Calculated properties

bare (110) face of tungsten, reaction Hf(NMe2)4 → Hf(NMe2)3* + NMe2* (Hf(NMe2)4 = tetrakis(dimethylamido)hafnium) at a full inhibitor layer of butanethiol (bound by BuSH → C4H9* + S* + ½ H2; 2.7 per nm²), 10 Pa gas pressure, 1.48 nm² cell by transition-state theory on optB88-vdW//r2SCAN+rVV10 (remark: not checked against measurements; the inhibitors move aside, over an unknown barrier; with estimated vibrations) → log10 of the site-normalised net rate (s⁻¹) at 150 °C, parallel reactions not considered -11.0, log10 of the site-normalised net rate (s⁻¹) at 250 °C, parallel reactions not considered -10.3, log10 of the site-normalised net rate (s⁻¹) at 350 °C, parallel reactions not considered -11.2
gas-phase reaction BiMe3 + H2O → BiMe2(OH) + CH4 by transition-state theory on ωB97M(2)//PBE0-D3(BJ) (remark: not checked against measurements; the barrier from the reactants' complex may be much higher) → decadic logarithm of the rate per molecule (s⁻¹) at T = 200 °C with 100 Pa of the co-reactant -14.8, decadic logarithm of the rate per molecule (s⁻¹) at T = 300 °C with 100 Pa of the co-reactant -11.7, decadic logarithm of the rate per molecule (s⁻¹) at T = 400 °C with 100 Pa of the co-reactant -9.4
SiO₂ (amorphous, Si-CH₃ coverage 4.1 nm⁻²), C atom (in C2H6Al; bonded to 3 H and Al; one of 2 alike) of reacted AlMe3 (split into C2H6Al (on O) and CH3 (on Si)), surface concentration Γ = 0.69 nm⁻² by PBEsol ΔSCF on r2SCAN+rVV10 geometries (remark: its lab check passed, but had no case like this; one small patch, and a learned potential made the glass; other products may be lower) → C 1s core ionization energy (relative to the vacuum level of the surface with no adsorbate, calibrated using one experimental peak) 289.00 eV
bixbyite In₂O₃ in Ia3̄, H_O by r2SCAN meta-GGA → r_min(H–In), charge state q = +1 2.07 Å, H dopant offset from the lattice site at q = +1 0.16 Å
amorphous In-Ga-Zn oxide (In:Ga:Zn = 1:3:2), Zn atom (bonded to 4 O; 3.99 Å from the defect) at an O vacancy holding one H (charge +1; as H on metal; the missing O was bonded to 3 Ga; nearest metals Ga at 1.7 Å, Ga at 1.9 Å, Ga at 2.0 Å, Zn at 3.5 Å and Zn at 3.5 Å) by HSE06 on r2SCAN geometries (remark: such values missed their lab check; a learned potential made the glass) → zinc-67 quadrupolar coupling C_Q -14.7 MHz
gas-phase ligand exchange Cu(acac)2 + SiH3N(CH3)2 → Cu(N(CH3)2)(acac) + SiH3OC(CH3)(CHC(CH3)(O)), acac: acetylacetonate by ωB97M-V//ωB97X-D3(BJ) (remark: not checked against measurements; the saddle lies below the separated products) → activation enthalpy ΔH‡ at 298 K for the doublet pathway from isolated reactants 67.3 kJ mol⁻¹
the gas-phase dissociative electron attachment e⁻ + tBuOH → OtBu + H⁻, parent molecule: tert-butanol by B2GP-PLYP-D3(BJ)//ωB97X-D3(BJ) (remark: not checked against measurements) → thermochemical onset at 0 K 3.91 eV
BuPO3H2 adsorbed on Si(100)-(2×1), with one H on each dimer atom, molecular adsorbate, areal density 0.42 nm⁻² by r2SCAN+rVV10 → shortest nonbonded H···H distance between adsorbate and surface 1.70 Å, largest change in phosphorus-oxygen bond length on adsorption -0.014 Å
subsurface B interstitial in Ta(110), B in its lowest-energy position at 2.15–4.3 Å depth, 1.6 atoms nm⁻² by r2SCAN+rVV10 on rescaled rev-vdW-DF2 geometries (remark: the same calculation in rev-vdW-DF2 missed its lab check on pure metals) → B absorption energy E_abs referenced to gas-phase BH₃ − 3/2 H₂ (negative values are exothermic) -1.04 eV, energy with respect to surface-adsorbed B 0.19 eV
Nb₂N in P3̄1m, Wᵢ by r2SCAN meta-GGA (remark: not checked against measurements; a lower, disordered structure isn't counted; it pushes an atom of N off its site) → heat of solution of W from bulk tungsten 7.59 eV
layered hexagonal (held flat) ZnO with Cd on 33.3% of the cation sites, stress-free, one quasi-random Zn32Cd16O48 cell by r2SCAN+rVV10 (remark: not checked against measurements) → a 3.545 Å, lattice constant c 4.582 Å
YF3(010), reaction Y(NMe2)3* → Y vacancy + Y(NMe2)3(g) at a top Y atom (originally bonded to 8 F), 1.66 nm² cell by rev-vdW-DF2//r2SCAN+rVV10 (remark: not checked against measurements; a state may be metastable) → desorption energy of the volatile etch product 3.61 eV
LaNiPO in P4/nmm, after r2SCAN structural relaxation by LAK → average carrier speed at the Fermi level 5.60 ×10⁵ m/s
the gas-phase dissociative ionization e⁻ + AlH(SH) → AlH⁺ + SH + 2 e⁻ by CCSD(T)//ωB97X-D3(BJ) (remark: not checked against measurements) → thermochemical onset at 0 K 10.87 eV
InGaZnO₄ in P2/m, In_Ga, Ga and Zn ordered in rows, charge 0, atom: O with 4 In at 2.08 to 2.22 Å, 2.1 Å from the defect by r2SCAN meta-GGA → net Bader charge on O in the ground state -1.29 e, change in O Bader charge relative to the perfect crystal 0.01 e
gaseous BH2(vinyl) by PBE0-D3(BJ) → coordination bond length B-H, central atom to ligand 1.198 Å, coordination bond length B-C, central atom to ligand 1.534 Å, q(B) of the central atom, IAO 0.01 e, q(B) of the central atom from Bader analysis 1.94 e